Calculated properties

PBEsol gives monoclinic Sc6Te4S in C2/m (remark: doubtful: the cell and its end members may not have kept one structure) an energy of mixing from Sc6S5 and Sc6Te5 in the C2/m structure of -9.977 meV/atom.
HSEsol+SOC predicts that monoclinic Sc6Te3S2 in C2 (remark: doubtful: the cell and its end members may not have kept one structure) has an energy of mixing from Sc6S5 and Sc6Te5 in the C2/m structure of 29.51 meV/atom.
r²SCAN+SOC predicts that monoclinic Sc6TeS4 in C2/m (remark: doubtful: the cell and its end members may not have kept one structure) has an energy of mixing from Sc6S5 and Sc6Te5 in the C2/m structure of 24.20 meV/atom.